DFT results

(10$\bar{1}$1) Ca$_{4}$Pt$_{2}$Pd surface (R$\bar{3}$m, rhombohedral), 8.3 Å thick film by HSE06 hybrid DFT => mean density of states in a window of roughly ±0.2 eV centred on E$_{F}$ 0.378 states/eV per atom